Formula	Space group	Functional	Second-order elastic constant C<sub>45</sub> [GPa]	Second-order elastic constant C<sub>46</sub> [GPa]	Second-order elastic constant C<sub>56</sub> [GPa]
SbSeS5	P1	r2SCAN+rVV10	-1.7	0.9	2.7